{"formula": "Ti-Mo-Al compound Ti2MoAl", "sg": "P4/mmm, no. 123", "case": "neutral vacant titanium site (VTi), 32-atom cell", "xc": "DFT (PBEsol)", "density of states N(E) averaged over approximately EF ± 0.4 eV [states/eV per atom]": 0.811}
{"formula": "Ca-Mg-La-Ag compound CaMgLaAg", "sg": "P4mm, no. 99", "case": "lithium incorporated on the magnesium sublattice (LiMg), 1 in 8", "xc": "WC", "density of states N(E) averaged over approximately EF ± 0.4 eV [states/eV per atom]": 0.878}
{"formula": "La4SbSe2S", "sg": "Imma, no. 74", "xc": "DFT-LDA", "remark": "doubtful: it includes the strain energy of another functional's geometry", "ΔHf [eV atom⁻¹]": -1.88}
{"formula": "MnHfF6 (manganese hafnium fluoride)", "sg": "Fm-3m, no. 225", "xc": "r2SCAN+rVV10", "largest local magnetic moment (spin contribution) [μ_B]": 4.439}